Calculated properties

| crystal | theory | remark | nearest-neighbor H–Zn distance in charge state -2 [Å] | net atomic charge of H from Bader analysis, charge state -2 [e] |
|---|---|---|---|---|
| freestanding hexagonal BN monolayer with one B atom replaced by Zn and one H atom adsorbed next to it | DFT-HSE06 | such sites, shapes and spins missed their lab check | 1.60 | -0.53 |